Calculated properties

Within r²SCAN+rVV10, a Sb atom (in ClSb; bonded to Cl, and to 2 O of the surface) of the adsorbed product of the step O-H* + O-SbCl2* → (O)2SbCl* + HCl (earlier: SbCl3 binds at O-H and loses Cl as HCl) on amorphous SiO2 with 4.1 OH per nm² (coverage 0.69 per nm²) (remark: one small patch, and a learned potential made the glass; the surface is metastable, as it has a lower form; the product may have lower forms) is found to have a bond length Sb-Cl of 2.35 Å, a shortest bond length Sb-O (to the surface) of 1.95 Å, a longest bond length Sb-O (to the surface) of 1.98 Å and a height above the adsorbate-free surface's top heavy atom of 0.6 Å.